KLi2Bi (Pmmn) | GGA-PBEsol | mean electron effective mass: 0.10 electron masses
NaOsF$_6$ (sodium osmium fluoride) (R$\bar{3}$m, no. 166) | LDA | mean electron effective mass: 3.59 electron masses
Ba3SrO3 (R3m) | GGA-PBEsol (remark: doubtful: the gap is so narrow that the bands may be inverted) | mean electron effective mass: 0.28 electron masses
BaMgTiSe4 (P4/nbm) | GGA-PBEsol | mean electron effective mass: 1.68 electron masses
Li4CuAsBrCl (Imm2) | r2SCAN+D3(BJ) | mean electron effective mass: 0.58 electron masses
Au1 Br2 Cs2 I1 Rb2 (Cmmm, no. 65) | rMS-RPBEl | mean electron effective mass: 0.76 electron masses
Mg3 O2 Se1 (Cc, no. 9) | SCAN+rVV10 | mean electron effective mass: 0.26 electron masses
VCr$_3$S$_6$ (vanadium chromium sulfide) (R$\bar{3}$, no. 148) | HISS (remark: not the ground state) | mean electron effective mass: 0.63 electron masses
CsRb$_2$Ir$_3$Se$_6$ (cesium rubidium iridium selenide) (Cm, no. 8) | r²SCAN (remark: doubtful) | mean electron effective mass: 0.38 electron masses
PbZn4Se5 (Imm2) | LDA | mean electron effective mass: 0.64 electron masses
K2Lu4TaNbO12 (Cm) | GGA-PBEsol (remark: doubtful) | mean electron effective mass: 2.57 electron masses
Cu2 Na1 P1 Se4 (I$\bar{4}$2m, no. 121) | LDA | mean electron effective mass: 0.13 electron masses
GaAl2N2P (Cm) | r²SCAN | mean electron effective mass: 0.32 electron masses
Sr$_2$In$_2$O$_5$ (strontium indium oxide) (P4/mmm, no. 123) | GGA-PBEsol (remark: doubtful: the gap is so narrow that the bands may be inverted) | mean electron effective mass: 0.18 electron masses
Al4 As5 B1 (I$\bar{4}$, no. 82) | TASK | mean electron effective mass: 0.32 electron masses
In3P2As (C222) | GGA-PBEsol (remark: doubtful: the gap is so narrow that the bands may be inverted) | mean electron effective mass: 0.02 electron masses